First-principles data

TiMo3Si2C6 in P3m1, -0.75% strain applied along the [0001] axis | MACE-MPA-0 (machine-learned potential) (remark: without LO-TO splitting) | top zone-centre optical mode 655 1/cm
Hg2Zn3SSe4 in R3m, +3.6% equibiaxial strain in (11-20) | PBEsol | elastic strain energy 19.54 meV per atom | mean biaxial stress (tension positive) 3.551 GPa
LaTlS2 in R-3m | HSE06 | calculated VBM–CBM gap 2.7 eV
VSn in Cmmm | PBEsol | D(E) averaged from about 0.4 eV below to about 0.4 eV above EF 0.771 states/eV per atom
TiCoIrAl in Pmmm, on the lattice of TiCoNiAl | LAK | D(E) averaged from about 0.2 eV below to about 0.2 eV above EF 0.286 states/eV per atom | Fermi-surface average of vF 4.527 10⁵ m/s | spin polarisation near the Fermi level 85.72 % | highest spin magnetic moment among all atomic sites 1.281 Bohr magnetons
orthorhombic ZnGeN2 in Pna21, +0.75% biaxial strain in the (001) plane | PBEsol | static k value 11
PbNbNO2 in I4cm | HSE06 | calculated VBM–CBM gap 1.9 eV
CsNaPH in P3m1 | SG4 (remark: without LO-TO splitting) | top zone-centre optical mode 2176 1/cm